DFT results

TaN(100) (cubic, clean, distorted), surface Ta atom (bonded to 5 N, and to O of the adsorbate; 0.4 Å below the adsorbate-free surface's top heavy atom) beside intact adsorbed OH, coverage = 0.65/nm2 by r2SCAN+rVV10 (remark: the thin slab distorts; the surface is metastable, as it has a lower form) => smallest bonded Ta–N distance 2.19 Å, max. Ta-N bond distance 2.36 Å, Ta–O bond length to the adsorbate 1.94 Å
wurtzite ZnO(10-10) hydroxylated to 3.0 terminal and 3.0 bridging OH plus 3.0 adsorbed H2O per nm², Ta atom (in C8H24N4Ta; bonded to 4 N, and to O of the surface) of the adsorbed product of the step O-H* + Ta(NMe2)5 → O-Ta(NMe2)4* + HNMe2, coverage = 0.75/nm2 by r2SCAN+rVV10 (remark: the product may have lower forms) => smallest bonded Ta–N distance 2.02 Å, max. Ta-N bond distance 2.12 Å, length of the Ta-O bond to the substrate 1.84 Å, height z (z = 0 at the top heavy atom of the adsorbate-free surface) 1.9 Å
bare β-Si3N4(0001), Ta atom (bonded to 5 N, and to N of the surface) of intact adsorbed Ta(NMe2)5, coverage 0.67 per nm² by r2SCAN+rVV10 (remark: the surface is metastable, as it has a lower form; at best metastable, as a reacted form is lower) => smallest bonded Ta–N distance 2.02 Å, max. Ta-N bond distance 2.38 Å, length of the Ta-N bond to the substrate 2.19 Å, height z (z = 0 at the top heavy atom of the adsorbate-free surface) 2.1 Å